Calculated properties

Formula; Symmetry; measured; Functional; Remark; Bulk-to-shear modulus ratio; Speed of longitudinal sound waves [km/s]; Transverse sound velocity [km/s]; Debye velocity [km/s]; Debye characteristic temperature [K]; Minimum lattice thermal conductivity κ_min [W/(m·K)]
TaV4Fe5; P4/mmm, no. 123; -; r2SCAN meta-GGA; metallic, and in good metals electrons carry most of the heat; 1.49; 5.33; 3.17; 3.51; 445; 1.2
LaGaOSe2; Pca2_1, no. 29; -; r2SCAN meta-GGA; -; 1.68; 4.17; 2.40; 2.67; 283; 0.64
CdS; R3m; "CdS (hexagonal, point group 6mm, P63mc): longitudinal speed of sound = 4500 m/s (single crystal, extensional mode), transverse speed of sound = 1800 m/s (single crystal, shear mode); CdS (wurtzite, P63mc): Debye temperature = 219 K (0 K)"; r2SCAN+rVV10; -; 3.94; 4.20; 1.83; 2.06; 210; 0.51
NiPdAl; P4/nmm, no. 129; -; r2SCAN meta-GGA; metallic, and in good metals electrons carry most of the heat; 5.56; 5.10; 1.94; 2.20; 277; 0.90